DFT results

crystal, symmetry, system, method, remark, result
MgTi4V7O16, "R-3m, no. 166", -, r²SCAN+U, -, density 4.47 g/cm³; energy above competing phases 3 meV/atom
Ca2Si, "P4/n, no. 85", -, r²SCAN+rVV10, -, volume 29.6 Å³/atom
NiPd2Cu, "P4/mmm, no. 123", "double counting: fixed, bands: r2scan, kelvin: 600", "r²SCAN+DMFT at 600 K with a fixed double counting, paramagnetic", -, paramagnet's gap by DMFT 0.0 eV; paramagnet's largest lasting local moment along one axis by DMFT 0.55 μB; largest instantaneous local moment along one axis by DMFT 1.04 μB
Mn2MoF7, "P21, no. 4", -, r²SCAN+U, -, energy of formation -2.84 eV/atom
CuC5, "Cmcm, no. 63", -, r²SCAN+rVV10, -, net moment 0.00 μB/atom
anti-bixbyite Mg3As2, -, -, a fit to the RPA's screening (on r²SCAN's bands), -, inverse range of the screening 1.11 Å⁻¹
La2FeTiAsN3, "P4/nmm, no. 129", "j: 0.72, double counting: fixed, bands: pbesol, kelvin: 600", "PBEsol+DMFT at 600 K with J = 0.72 eV and a fixed double counting, paramagnetic", -, paramagnet's gap by DMFT 0.0 eV; paramagnet's largest lasting local moment along one axis by DMFT 0.94 μB; largest instantaneous local moment along one axis by DMFT 2.03 μB
Sr2Ru2O7, "Fd-3m, no. 227", (331)-oriented surface, r2SCAN meta-GGA, -, surface energy 1.06 J/m2
BaInAlSi, "I41, no. 80", -, r2SCAN meta-GGA, -, density 4.82 g/cm³; energy above competing phases 92 meV/atom; cohesive energy 3.56 eV/atom; states at Fermi level 0.08 per eV per atom
SnNbF6, C2/m, -, "PET-OMat, harmonic, on a structure that the potential relaxed and DFT didn't", -, "lowest optical phonon at Γ (negative if imaginary) by a learned potential 36 cm⁻¹; highest phonon at Γ without the LO shift by a learned potential 492 cm⁻¹; lowest phonon among the waves that double the cell (negative if imaginary) by a learned potential 21 cm⁻¹; most imaginary phonon (negative, or 0 if there is none) by a learned potential 0 cm⁻¹; top of the phonon spectrum by a learned potential 542 cm⁻¹; mean phonon frequency by a learned potential 237 cm⁻¹"
ordered Fe5Ge1.5Si1.5, "P-62m, no. 189", -, r2SCAN meta-GGA, -, energy of formation -0.06 eV/atom
Cr3OsO6F2, "Immm, no. 71", -, r²SCAN+rVV10, -, shear modulus 83 GPa; Young's modulus 221 GPa
La2Ru3Ge, "R-3m, no. 166", (0001)-oriented surface, DFT (PBEsol), -, surface energy 1.47 J/m2
CoFe2O4, Imma, -, derived from the RPA on the spins' coupling (on r²SCAN+U's orbitals), -, absolute difference in energy between parallel spins and the best other order by the RPA 204 meV per magnetic atom
Tl2S, "P63/mmc, no. 194", -, r²SCAN+rVV10, -, net moment 0.00 μB/atom
Cu2MoO3, "C2/m, no. 12", -, r2SCAN meta-GGA, the magnetic order is undecided, largest atomic moment 0.54 μB; magnetisation 0.17 T; size of the spin polarisation at Fermi level 100 %; lead of parallel spins over the best other order 2 meV per magnetic atom
Ag3NiNbO5, "P21, no. 4", -, r²SCAN+U, the magnetic order is undecided, largest atomic moment 1.68 μB; magnetisation 0.04 T; lead of parallel spins over the best other order 0.0 meV per magnetic atom
Co3FeF12, "P-1, no. 2", -, r²SCAN+U, -, shear modulus 30 GPa; Young's modulus 71 GPa
FeF3, P6/mmm, -, r2SCAN meta-GGA, -, shear modulus 44 GPa; Young's modulus 114 GPa
BeCN2, "P63cm, no. 185", -, r²SCAN+rVV10, -, density 2.53 g/cm³; cohesive energy 5.94 eV/atom
BaGa2TiO6, "R-3m, no. 166", -, r2SCAN meta-GGA, -, net moment 0.00 μB/atom
Fe3Ni, "P63/mmc, no. 194", (20-21)-oriented surface, r2SCAN meta-GGA, -, surface energy 1.72 J/m2
Fe2AlMoO6, R3, -, r²SCAN+U, -, largest atomic moment 3.89 μB; magnetisation 0.00 T; lead of parallel spins over the best other order -200 meV per magnetic atom
IrTaNbO7, R3m, -, r²SCAN+rVV10, the magnetic order is undecided, net moment 0.10 μB/atom
Sr5Ni2Pd11, "R-3m, no. 166", (0001)-oriented surface, r2SCAN meta-GGA, -, surface energy 1.00 J/m2
SrMg3In, "I4mm, no. 107", -, r2SCAN meta-GGA, -, computed band gap 0.00 eV
Ba3Y8ZnO16, "Pm, no. 6", -, "a learned potential, on a structure that the potential relaxed and DFT didn't", -, "volume by a learned potential, on a structure that it relaxed and DFT didn't 15.10 Å³ per atom; formation energy by a learned potential, on a structure that it relaxed and DFT didn't -3.591 eV per atom; energy above rivals by a learned potential, on a structure that it relaxed and DFT didn't 35 meV per atom"
Ca2SnS4, "P-4, no. 81", -, r²SCAN+rVV10, -, shear modulus 21 GPa; Young's modulus 54 GPa
Cu2CoScO5, Cc, -, r²SCAN+U, -, volume 11.2 Å³/atom
FeTa3O6F6, "P21/c, no. 14", -, r²SCAN+U+rVV10, the magnetic order is undecided, net moment 0.00 μB/atom
ScNb2Pd, "P4mm, no. 99", -, r2SCAN meta-GGA, -, density 7.79 g/cm³; energy above competing phases 13 meV/atom; cohesive energy 5.69 eV/atom; states at Fermi level 0.98 per eV per atom
Ag2InGe, "P21/m, no. 11", -, r2SCAN meta-GGA, -, density 8.27 g/cm³; energy above competing phases 35 meV/atom; cohesive energy 3.01 eV/atom; states at Fermi level 0.24 per eV per atom